First-principles data

Within r²SCAN, tetragonal Pb$_{2}$TiO$_{4}$ (P4$_{2}$/mbc) is found to have a volume of 16.3 Å³/atom.